Formula & Space group & System & Method & Result \\
\hline
tetragonal Al4CoSc2Ge2 & I4/mmm & - & r2SCAN-L & DOS near E_F (about ±0.2 eV) 0.258 states/eV per atom \\
1T-niobium(IV) sulfide & P-3m1 & at a pressure of 1.5 GPa & r2SCAN+D3(BJ) & DOS near E_F (about ±0.2 eV) 0.586 states/eV per atom; Fermi velocity averaged over the Fermi surface 4.604 10⁵ m/s \\